PET-MAD-S 1.6 (machine-learned potential) gives AlPbO$_3$ (space group P-31m) a cell volume per atom of 15.0 Å3/atom.
HSE06 predicts that Sc$_5$AlN$_6$ (space group Pmmm) has a cell volume per atom of 10.8 Å3/atom.